| Compound | Space group | System | Method | Remark | Result |
|---|---|---|---|---|---|
| Mg2LaAu4Zn | R-3m | (11-20) face, 11.3 Å thick | r2SCAN meta-GGA | doubtful | density of states within about 0.2 eV of the Fermi energy 0.541 states/eV per atom |
| In3NAsSb | Cm | - | HSE03 | - | density of states within about 0.4 eV of the Fermi energy 0.086 states/eV per atom |
| Ag3GeS4 | Pmn21 | (010) face, 13.6 Å thick | GAM | - | density of states within about 0.2 eV of the Fermi energy 0.634 states/eV per atom |
| ordered AlSb0.75P0.25 | P-43m | - | DFT (PBEsol) | - | length of lattice vector a 5.989 Å |